DFT results

According to r2SCAN, a (11-20) slab of LiCuF2 in R-3m, No. 166 has a surface energy of 0.44 J m⁻².

In experiments on Cu2O (Pn-3m), the thermal conductivity is 5.58 W/(m K) (cuprite, 299 K). At the HSE06 level, cuprite (cuprous oxide) (temperature: 300) shows a lattice thermal conductivity along the c axis at 300 K (BTE, HSE06) of 8.06 W/mK.

At the QSGW level, ordered InTe0.5Se0.5 in P-6m2, No. 187 shows a calculated VBM–CBM gap of 1.28 eV.

According to derived from AMSET without the carriers' screening of phonons (r2SCAN's bands fitted to HSE06's, with spin-orbit coupling), and from the phonons' Boltzmann equation (r2SCAN+rVV10), ZnInON in Pca21, No. 29 has a p-type zT_max at 300 K using the computed κ_lat of 0.0096.

According to Boltzmann equation in r2SCAN, BaGa4O7 in C2/c, No. 15 has an off-diagonal share of the lattice thermal conductivity at 300 K from r2SCAN Boltzmann transport of 8.34 %, a r2SCAN Boltzmann-transport lattice thermal conductivity anisotropy (highest/lowest direction) at 300 K of 1.67, a smallest eigenvalue of the κL tensor at 300 K (r2SCAN-BTE) of 3.70 W/mK, an average frequency-normalised phonon broadening at 300 K at the r2SCAN level of 1.9 % and a direction-averaged lattice contribution to the thermal conductivity at 300 K from Boltzmann transport theory at the r2SCAN level of 4.62 W/mK.

According to r2SCAN, Ti8N7 in Fm-3m has a magnetic moment of 0.00 μB/atom.

According to HSE06, without spin-orbit coupling, chalcopyrite-type CuPN2 has a calculated band gap energy Eg of the photodiode material of 3.29 eV.

At the AMSET without the carriers' screening of phonons (r2SCAN's bands fitted to HSE06's, with spin-orbit coupling) level, RbMg4P3 in R-3m, No. 166 shows a μn at 900 K from AMSET of 11 cm² V⁻¹ s⁻¹, a (S²σ)_max (n-type, T = 900 K, AMSET) of 14.3 μW/(cm K²), an n-type Seebeck coefficient S (10¹⁹ cm⁻³, 900 K, AMSET) of -451 μV/K, a peak n-type ZT at 900 K with an assumed lattice thermal conductivity of 0.79, an electron mobility μe at 900 K along the second-highest-mobility axis (AMSET) of 16 cm² V⁻¹ s⁻¹ and an intrinsic electron–polar-phonon scattering rate at 900 K of 344.4 per ps.

According to r2SCAN, the (110) surface of NaAg8Al4 in I4/mmm has a surface energy of 1.01 J m⁻².

According to PBEsol, MoCoB2 in Pnma has a logarithmically averaged phonon energy ħω_log of 25.9 meV, a clean-limit London penetration depth of 79 nm, a superconducting coherence length in the clean limit of 52 nm, a relative spread of the superconducting gap Δk across the Fermi surface of 31 % and a twice the first moment of the Eliashberg function α²F(ω) of 758 meV².

According to strained cells' stresses (r2SCAN), hexagonal zinc telluride in P63mc, No. 186 has an input longitudinal modulus for the AMSET calculation of 82 GPa.

At the r2SCAN+DMFT at 600 K with J = 0.9 eV and a fixed double counting, paramagnetic, with an assumed rate for phonons level, MnRuGe in C2/m, No. 12 (j: 0.9, double counting: fixed, bands: r2scan, kelvin: 600) shows a DMFT-calculated dc resistivity in the PM phase at 600 K of 145 uOhm cm and a paramagnetic DMFT Seebeck coefficient at 600 K of 4 μV/K.